compound & symmetry & case & theory & remark & result & experimental value \\
\hline
ordered ZrSe$_{1.6}$Te$_{0.4}$ & P3m1 & - & MACE-MPA-0 (machine-learned potential) & doubtful: it includes the strain energy of another functional's geometry & formation energy -1.25 eV/atom & - \\
lanthanum gallium oxide & Imma & - & HSE03 & - & theoretical smallest direct gap 5.029 eV & LaGaO3 (orthorhombic perovskite, Pnma): band gap = 4.4 eV \\
orthorhombic GeS & Pnma & +1.8% shear strain between [010] and [001] & rev-vdW-DF2 & - & electron effective mass 0.26 m_e & - \\
Ru$_{2}$NiAl$_{4}$ & R$\bar{3}$m & - & optB86b-vdW & - & theoretical band gap 0.00 eV & - \\
CdMnOS & P4/nmm & - & PBEsol+SOC & not the ground state & density of states within about 0.2 eV of the Fermi level 0.304 states/eV per atom; largest spin moment on one atom 4.065 μB; largest orbital moment on one atom, in size 0.011 μB & - \\
PtAu$_{4}$Cu$_{3}$ & Pmmm & - & r2SCAN-L & doubtful: it includes the strain energy of another functional's geometry & formation energy -0.02 eV/atom & - \\
Sc$_{3}$Au$_{4}$ & I4/mmm & lattice fixed to that of Sc$_{3}$Cu$_{4}$ & MACE-MPA-0 (machine-learned potential) & - & shear modulus (Hill average) 69.72 GPa; Young's modulus (Hill average) 190.6 GPa; elastic constant C11 283.3 GPa; elastic constant C12 226.4 GPa; elastic constant C13 208.3 GPa; elastic constant C33 288.5 GPa & - \\
RhCo$_{3}$Ag$_{2}$ & Amm2 & - & DFT (PBEsol) & - & volume 13.2 Å³/atom & - \\